gas-phase reaction ZrH$_2$F$_2$ + H$_2$ → ZrH$_3$F + HF | collision-limit rate theory on CCSD(T)//ωB97X-D3(BJ) (remark: the same calculation in ωB97M-V missed its lab check on rates; no saddle was found, and the real rate may be far lower) | log10 of an upper limit on the rate constant (cm³ molecule⁻¹ s⁻¹) at 100 °C in the high-pressure limit: -40.8 | log10 of an upper limit on the rate constant (cm³ molecule⁻¹ s⁻¹) at 200 °C in the high-pressure limit: -33.9 | log10 of an upper limit on the rate constant (cm³ molecule⁻¹ s⁻¹) at 300 °C in the high-pressure limit: -29.4 | log10 of an upper limit on the rate constant (cm³ molecule⁻¹ s⁻¹) at 400 °C in the high-pressure limit: -26.3
monoclinic ZrO$_2$, chlorine-magnesium pair (Cl$_{O}$–Mg$_{Zr}$), charge -2, spin 1/2, on the O site with 3 Zr at a mean 2.09 Å, about C1 symmetry, nucleus: Zr with 7 O at 2.03 to 2.28 Å, 3.98 Å from the atom with the most spin | DD-PBE0 on HSE06 geometries | net spin within the atom's Voronoi cell: 0.024 electrons
gas-phase silyl group transfer between SiBr$_4$ and SiHCl$_3$ producing SiBr$_3$SiCl$_3$ and HBr | CCSD(T)//ωB97X-D3(BJ) (remark: not checked against measurements; its basis overbinds saddles with such heavy atoms, so the barrier is probably too low) | Δ‡H at 298 K (singlet PES, referenced to separated reactants): 286.0 kJ mol⁻¹
protolysis reaction AlH(CH3)2(g) + (CH3)2NNH2(g) → Al(CH3N(CH3)NH)(CH3)2(g) + H2(g) | r²SCAN-D4//ωB97X-D3(BJ) (remark: the same calculation in ωB97M-V missed its lab check on activation energies) | Δ‡H at 298 K (singlet PES, referenced to separated reactants): -25.4 kJ mol⁻¹
amorphous multicomponent oxide with In, Ga and Zn cations in a mole ratio of 3:2:1, In atom (neighbours O at 2.08, 2.10, 2.15, 2.15 and 2.18 Å; nearest metal Ga at 3.05 Å; 4.96 Å from the defect) at an O vacancy holding one H (charge 0; as H on metal; the missing O was bonded to 1 In, 1 Ga and 2 Zn; nearest metals Zn at 1.9 Å, Ga at 1.9 Å, Zn at 2.4 Å, In at 2.4 Å and Ga at 2.6 Å) | DFT (r2SCAN) (remark: a learned potential made the glass; this form is never the stable one in HSE06) | s contribution to the local spin moment in the PAW sphere: 0.001 electrons | atomic p spin population (PAW sphere): 0.001 electrons | l = 2 spin population in the atom's PAW augmentation sphere: 0.001 electrons
Ta$_3$N$_5$ in the amorphous state, one He atom | transition-state theory on rev-vdW-DF2 on r²SCAN+rVV10 geometries (remark: not checked against measurements; a learned potential made the glass; uncertain by an order of magnitude or more; a real film may be far more permeable) | log10 P (P in mol m⁻¹ s⁻¹ Pa⁻¹, dilute gas, 25 °C, median of 5 cells): -46.1 | log10 P (P in mol m⁻¹ s⁻¹ Pa⁻¹, dilute gas, 200 °C, median of 5 cells): -34.1 | log10 P (P in mol m⁻¹ s⁻¹ Pa⁻¹, dilute gas, 400 °C, median of 5 cells): -28.1
amorphous multicomponent oxide with In, Ga and Zn cations in a mole ratio of 2:1:3, O atom (bonded to 1 In, 1 Ga and 2 Zn at 1.90 to 2.18 Å), pristine, quenched model 5 | r²SCAN with semicore states (remark: such values missed their lab check; a learned potential made the glass; the sign means little, as η is near 1) | ¹⁷O C_Q: 1.70 MHz
GeSe in the amorphous state, reaction Ge-Ge + H2S → Ge-SH + H-Ge of one molecule with one Ge-Ge bond, at one 2.5 Å bond picked for a low product and as typical, with the attacked Ge bonded to 3 Se and 1 Ge, and the leaving Ge to 4 Ge at angles of 82°, 107° and 112° to the bond | rev-vdW-DF2 on r²SCAN+rVV10 geometries (remark: barely checked against measurements; a learned potential made the glass; probably about 0.2 eV too low, to judge by coupled cluster on molecules) | energy of the transition state with respect to the separated reactants (free molecule and glass): 1.54 eV | barrier height from the molecule's lowest-energy configuration adjacent to the bond: 0.70 eV
clean aluminum (111) surface, ordered monolayer of the phosphonic acid C6H6F9O3P (R-PO(OH)2 → RPO3H* + ½ H2, R = 1H,1H,2H,2H-perfluorohexyl), 2.42 molecules per square nanometre, with 1 in the computational cell | BEEF-vdW on rev-vdW-DF2 geometries (remark: not checked against measurements) | work function of the surface without the monolayer: 4.27 eV
hydroxylated hexagonal La2O3(0001), with 10.0 OH per nm², band of the Mo-O stretch of O bonded to La and Mo (one mode per cell) at the reacting site after the step O-H* + MoO2Cl2 → O-MoO2Cl* + HCl, 1.2 nm² cell | r²SCAN+rVV10 (remark: such values missed their lab check in r2SCAN+rVV10; one of several forms of this termination; the product may have lower forms) | band position (harmonic approximation): 892 cm⁻¹ | harmonic band position after H → D exchange: 884 cm⁻¹
Nb$_4$N$_3$ (No. 139), chromium diffusing by the vacancy mechanism, Nb-site substitutional–vacancy pair, vacancy also on the Nb site | RPBE on r²SCAN geometries (remark: the same calculation in r2SCAN missed its lab check) | Q at fixed vacancy concentration: 3.04 eV
(101) surface of α-cristobalite SiO$_2$ with 4.9 Q³ silanols/nm², band of the bend of OH bonded to Si (mixed with the Si-O stretch of OH bonded to Si; motion of the slab's own bonds; one mode per cell) at the reacting site after the step O-MoOCl3* + H2S → O-MoOCl2(SH)* + HCl (earlier: MoOCl4 binds at O-H and loses Cl as HCl), in-plane cell area of 1.6 nm² | r²SCAN+rVV10 (remark: such values missed their lab check in r2SCAN+rVV10; the product may have lower forms; less sure, as it couples to atoms that were held) | band position (harmonic approximation): 882 cm⁻¹
polar Pca2₁ HfO$_2$ with cation-site fractions of 6.25% Mg and 6.25% W, zero external stress, one Hf$_{28}$Mg$_2$W$_2$O$_{64}$ SQS supercell, one domain, index 1 for the long axis and 3 for the polar axis, pointing along P relative to fluorite | DFT (r2SCAN) (remark: not checked against measurements) | e33 piezoelectric coefficient: -1.43 C m⁻² | e31 piezoelectric coefficient: -2.50 C m⁻² | e32 piezoelectric coefficient: -1.55 C m⁻² | e15 piezoelectric coefficient: -0.41 C m⁻² | e24 piezoelectric coefficient: 0.61 C m⁻²
Mo (No. 229), random substitution of molybdenum by iodine, N$_{defects}$/N$_{sites}$ = 6.0/100 | r²SCAN on PBEsol geometries | approximate relative contribution of molybdenum to the PDOS at E$_F$: 98 % | approximate relative contribution of iodine to the PDOS at E$_F$: 2 %
t-PbZr$_{0.5}$Ti$_{0.5}$O$_3$(001) (space group P4mm) between Ni-terminated NiAl(001) electrodes in short circuit, 17 cation planes thick, ending in (Zr,Ti)O2, ordered alloy, CsCl-type NiAl strained to fit the film, abrupt single-domain model | RPBE on r²SCAN+rVV10 geometries (remark: the same calculation in HSE06 missed its lab check; carriers spilled into the film in r2SCAN+rVV10, so barriers and fields reflect a pinned band edge, not the interface) | electron Schottky barrier height with polarization pointing away from the interface: 1.11 eV | electron Schottky barrier height with polarization pointing toward the interface: -0.16 eV | p-type Schottky barrier with polarisation pointing away from the interface: 1.40 eV | hole barrier height for polarization directed toward the interface: 2.67 eV
amorphous In-Ga-Zn oxide (In:Ga:Zn = 4:1:1), Ga atom (bonded to 4 O; 3.91 Å from the defect) at an O vacancy with one H 4.1 Å away (charge -1; as H on metal; the missing O was bonded to 3 In and 1 Ga; the metals nearest to the vacant site are In at 1.6 Å, In at 1.7 Å, In at 2.5 Å, In at 3.3 Å and In at 3.4 Å) | DFT (r2SCAN) (remark: such values missed their lab check; a learned potential made the glass; it may ionize in a larger cell; metals trap two of the electrons, and in HSE06 such forms are almost never as stable as charge +1) | ⁷¹Ga quadrupolar coupling constant C_Q: -12.2 MHz | asymmetry parameter η of the electric field gradient tensor: 0.75
cubic zinc-blende GaN with 25% of the cations substituted by Cr, relaxed lattice parameters and positions (zero stress), one Ga$_{36}$Cr$_{12}$N$_{48}$ SQS, no configurational averaging | r²SCAN+rVV10 | Bader charge of Ga (average): 1.64 e | Bader charge of Cr (average): 1.54 e | Bader charge of N (average): -1.62 e
amorphous indium-gallium oxide (1:5 In:Ga), Ga atom (neighbours O at 1.77, 1.87, 1.88 and 2.06 Å; nearest metal Ga at 2.95 Å; 2.31 Å from the defect) at an O vacancy (charge +2; the missing O was bonded to 1 In and 2 Ga; nearest metals Ga at 2.1 Å, Ga at 2.3 Å, In at 2.4 Å, Ga at 3.1 Å and Ga at 3.2 Å) | r²SCAN ΔSCF (remark: not checked against measurements; a learned potential made the glass; includes a lasting rearrangement of the glass; without the cell's charged background, about 0.2 eV higher per unit of positive charge) | ΔBE(Ga 2p) relative to the Ga mean in the defect-free film: 0.06 eV
otherwise bare GaN(10$\bar{1}$0), reaction OH* + H* → O* + H2(g) (elimination from an adsorbed fragment; the group's H leaves with the other site's H, and its O atom bonds to that site) at two bonded surface atoms (Ga-OH and N-H), A = 1.32 nm² per surface cell | RPBE//r²SCAN+rVV10 (remark: not checked against measurements) | E$_a$: 4.64 eV | E$_{rev}$‡, largest minimum-to-saddle rise: 0.47 eV
reaction 3 MoI4(g) + 2 SiH3N(CH3)2(g) → Mo3Si(s) + SiI4(g) + 2 CH3NCH2(g) + 8 HI(g) | rev-vdW-DF2 (remark: this method missed its lab check, putting depositions too far uphill) | E$_{elec}$(products) − E$_{elec}$(reactants): 1.69 eV | reaction free energy at 200 °C with each gas at 1 bar: -2.36 eV | reaction free energy at 300 °C with each gas at 1 bar: -3.06 eV | reaction free energy at 400 °C with each gas at 1 bar: -3.76 eV
surface of amorphous Al$_2$O$_3$, initially clean, with HBr adsorbed at an areal density of 9.9 nm⁻², surface area of 1.11 nm² per cell | r²SCAN+rVV10 (remark: a rebuilt layer, which a real surface needn't reach; one patch of a glass that a learned potential made) | initial mean Bader charge of surface O later bonded to 1 added H: -1.72 e | Q$_{Bader}$ (mean, after modification) of surface O bonded to 1 added H: -1.52 e | mean O–Al back-bond length before modification, for back bonds that stay intact, surface O bonded to 1 of the added H: 1.781 Å | final mean length of surviving O–Al back bonds at surface O coordinated by 1 added H: 1.840 Å
initially clean Ge(100)-p(2×2) (asymmetric dimers) with 3.1 HF/nm² added, recoil ejection of F from the surface, topmost F, bonded to 1 surface Ge atom, initial velocity along the outward normal, 1.28 nm² supercell, T = 0 K | r²SCAN molecular dynamics (remark: not checked against measurements) | estimated residual outward kinetic energy of F after escape, for a recoil energy of 5.242 eV: 0.13 eV | estimated residual outward kinetic energy of F after escape, for a recoil energy of 7.054 eV: 2.06 eV
reaction Ir(EtCp)(chd)* + O* → Ir(cyclo[C(CH2CH2)CHCHCHCH])(chd)* + OH* on Ir(100), chd: 1,3-cyclohexadiene | rev-vdW-DF2 (remark: this method puts whole depositions too far uphill; an adsorbed state has a lower form, perhaps behind a barrier; an adsorbate's ring lies on the surface, and has nearly left its metal) | Δ$_r$E for separately adsorbed species: -4.20 eV
atomic H adsorbed on Ru(10-15) precovered with 0.6 cymene per nm², 1.69 nm² cell, cymene: p-cymene | rev-vdW-DF2 (remark: this method missed its lab check on clean surfaces; the search may have missed a lower arrangement of the layer) | formation energy referenced to gas-phase H$_2$: -0.72 eV
single Zn atom on S-deficient freestanding monolayer 1T-TiS$_2$, one S atom removed from the top surface | rev-vdW-DF2 on r²SCAN+rVV10 geometries (remark: the same calculation in r2SCAN+rVV10 missed its lab check) | E$_{bind}$ at the most favourable binding site, free-atom reference, positive when bound: 0.91 eV | relative energy of the permeation transition state (reference: isolated atom): 0.93 eV | energy relative to an adatom on the pristine sheet at its deepest site: -0.28 eV | transition-state energy of through-layer migration, adatom on the pristine layer as reference: 1.56 eV
amorphous indium-gallium oxide (1:2 In:Ga), Ga atom (bonded to 4 O at 1.82 to 1.92 Å) (the higher in coupling of 2 such), pristine, quenched model 6 | LAK on r²SCAN geometries (remark: such values missed their lab check; a learned potential made the glass) | ⁷¹Ga quadrupolar coupling constant C_Q: 22.5 MHz
hafnon (HfSiO$_4$), fluorine-silicon pair (F$_{O}$–Si$_{Hf}$), charge state 0, C1 symmetry | PBEsol at r²SCAN's lattice | F–Si bond length at the defect: 1.633 Å
gaseous Cr(C2H4)(CO)4, name: tetracarbonyl(ethylene)chromium | ωB97X-D3(BJ) | Hirshfeld charge of the chromium atom: 0.29 e | q$_{Hirshfeld}$(C2H4): 0.01 e | min. signed Hirshfeld charge on one CO ligand: -0.11 e | max. signed Hirshfeld charge on one CO ligand: -0.05 e
unsupported 6-cation-layer slab model of the rutile (P42/mnm) TiO$_2$ (110) surface, 2×1 lateral cell (38 Å²), no adsorbates, 1 substitutional Zr at Ti sites, dopants in the subsurface cation layer | one-shot HSE06 on r²SCAN+rVV10 orbitals and geometries (remark: not checked against measurements; one-shot gaps come out too wide in this compound; the k-mesh can miss a band edge) | E$_{vac}$ − E$_{CBM}$ at the surface near the dopants: 4.57 eV | EA (far face): 4.35 eV | calculated bandgap (counting any surface states): 4.0 eV
amorphous gallium-zinc oxide (1:2 Ga:Zn), Zn atom (bonded to 4 O; 3.46 Å from the defect) at interstitial H (charge +1; as a hydroxyl; nearest metals Zn at 2.3 Å, Zn at 2.4 Å, Ga at 2.5 Å, Zn at 2.5 Å and Zn at 2.5 Å) | HSE06 on r²SCAN geometries (remark: such values missed their lab check; a learned potential made the glass) | ⁶⁷Zn quadrupole coupling C_Q (eQV_zz/h): 5.7 MHz
YF3(010) with one added YF3 unit, 1.66 nm² cell | r²SCAN+rVV10 | E$_{VBM}$ − E$_{vac}$ of the slab: -9.33 eV | E$_{LUMO}$ − E$_{vac}$ of the slab: -2.13 eV
interstitial O in the SiO$_2$/Si(111) interface region, 0.6 Å from interface 1 into the Si, q = 0: bonded to 2 Si, q = -2: bonded to 2 Si | hybrid DFT (HSE06) (remark: one site in one model; one charge is only metastable; its rebonding leaves an atom further out short of a bond; this method missed its lab check) | 0/-1 CTL with respect to the VBM of Si: 3.62 eV | E$_c$ − E(0/-1), Si: -2.49 eV | 0/-1 trap level above the valence band edge of amorphous SiO$_2$: 7.12 eV | trap depth below the conduction band of amorphous SiO$_2$, 0/-1 transition: 0.36 eV